Calculated properties

Task: estimate the r²SCAN result for a Ga atom (bonded to 4 O; to 5 O without the defect; 2.20 Å from the defect) at an O vacancy holding one H (charge -1; as H on metal; the missing O was bonded to 3 Ga; nearest metals Ga at 2.0 Å, Ga at 2.2 Å, Ga at 2.2 Å, Ga at 3.4 Å and In at 3.5 Å) in amorphous In-Ga oxide (In:Ga = 1:5) (remark: such values missed their lab check; a learned potential made the glass; it may ionize in a larger cell; metals trap two of the electrons, and in HSE06 such forms are almost never as stable as charge +1; the sign means little, as η is near 1).
Answer: C_Q(⁷¹Ga) 21.6 MHz and EFG asymmetry parameter η 0.92